| compound | symmetry | theory | calculated direct gap Eg,dir [eV] | hole eff. mass (directional harmonic avg.) [m₀] |
|---|---|---|---|---|
| Mg2LaZnSb3 | P6_3/mmc | HSE | 1.240 | 0.181 |